We ran CCSD(T)//ωB97X-D3(BJ) on the gas-phase dissociative electron attachment e⁻ + AsH2(iPr) → AsH(iPr)⁻ + H (remark: not checked against measurements) and found that its thermochemical threshold energy at 0 K is 2.01 eV. When the gas-phase dissociative electron attachment e⁻ + GeMeEt → GeMe + C2H5⁻ is calculated with r2SCAN-D4//ωB97X-D3(BJ) (remark: not checked against measurements), the thermochemical threshold energy at 0 K is 2.78 eV. We ran B2GP-PLYP-D3(BJ)//ωB97X-D3(BJ) on the gas-phase ion-pair formation e⁻ + GeMeF2 → GeF2⁻ + CH3⁺ + e⁻ (remark: not checked against measurements) and found that its thermochemical threshold energy at 0 K is 10.04 eV. We ran CCSD(T)//ωB97X-D3(BJ) on the gas-phase dissociative ionization e⁻ + TiCl2(OEt) → TiCl(OEt)⁺ + Cl + 2 e⁻ (remark: not checked against measurements) and found that its thermochemical threshold energy at 0 K is 11.91 eV. We ran B2GP-PLYP-D3(BJ)//ωB97X-D3(BJ) on the gas-phase dissociative electron attachment e⁻ + Ru(CO)3(thf) → Ru(CO)3⁻ + THF (thf: tetrahydrofuran) (remark: not checked against measurements) and found that its thermochemical threshold energy at 0 K is -0.54 eV. We ran PBE0-D3(BJ)//ωB97X-D3(BJ) on the gas-phase DEA reaction WSF + e⁻ → WS + F⁻ (remark: not checked against measurements; a ground state's spin is unsure) and found that its thermochemical threshold energy at 0 K is 2.91 eV. When NH2⁻ formation from gaseous Sn(NH2)2 by electron-induced ion-pair dissociation, leaving Sn(NH2)⁺ is calculated with ωB97M-V//ωB97X-D3(BJ) (remark: not checked against measurements), the thermochemical threshold energy at 0 K is 9.13 eV. When the gas-phase dissociative ionization e⁻ + SiH2(OEt)2 → SiH2(OEt) + OEt⁺ (rearranged) + 2 e⁻ is calculated with ωB97M-V//ωB97X-D3(BJ) (remark: not checked against measurements), the thermochemical threshold energy at 0 K is 11.29 eV. When the gas-phase dissociative electron attachment e⁻ + CoFCl → CoCl⁻ + F is calculated with ωB97M-V//ωB97X-D3(BJ) (remark: not checked against measurements), the thermochemical threshold energy at 0 K is 3.61 eV. We ran ωB97M-V//ωB97X-D3(BJ) on the gas-phase dissociative ionization e⁻ + HfMeCl2 → HfMeCl + Cl⁺ + 2 e⁻ (remark: not checked against measurements) and found that its thermochemical threshold energy at 0 K is 18.21 eV. We ran ωB97M-V//ωB97X-D3(BJ) on the gas-phase DEA reaction SiHBr3 + e⁻ → SiHBr2 + Br⁻ (remark: not checked against measurements) and found that its thermochemical threshold energy at 0 K is 0.63 eV. We ran ωB97M-V//ωB97X-D3(BJ) on the gas-phase ion-pair formation e⁻ + SiMe(OEt) → Si(OEt)⁺ + CH3⁻ + e⁻ (remark: not checked against measurements) and found that its thermochemical threshold energy at 0 K is 9.07 eV.